Simulation summary

r2SCAN+rVV10 predicts that TlCdVO4 (P21/m) has an energy above the convex hull of 80 meV atom⁻¹, an atomisation energy per atom of 4.71 eV per atom, a volumetric mass density of 6.18 g cm⁻³ and a ΔHf (incl. SOC) of -1.828 eV per atom.